[r2SCAN+rVV10] tetragonal AuSn4Te5 [I4/mmm]: resistivity × MFP, worst axis = 34.5 ×10⁻¹⁶ Ω m²
[r2SCAN meta-GGA] V3W [Immm]: resistivity × MFP, worst axis = 7.07 ×10⁻¹⁶ Ω m²